Formula	Case	Method	Remark	Result
the reaction CH2C(CH2)CO* → CH2CCH2* + CO* on Ru(10-11)	-	r2SCAN+rVV10//rev-vdW-DF2	the same calculation in rev-vdW-DF2 missed its lab check	activation barrier relative to the adsorbed reactant 0.60 eV
the reaction BHCl* → BCl* + H* on Mo(110)	-	RPBE//rev-vdW-DF2	-	activation barrier relative to the adsorbed reactant 0.14 eV
reaction Ir(EtCp)(chd)* → Ir(EtCp)* + chd* on Ir(111) precovered with 1.2 (EtCp) per nm²	1.61 nm² cell, chd: 1,3-cyclohexadiene	rev-vdW-DF2	this method missed its lab check on clean surfaces' barriers	activation barrier relative to the adsorbed reactant 2.65 eV; transition-state energy relative to the gas-phase reactant 1.65 eV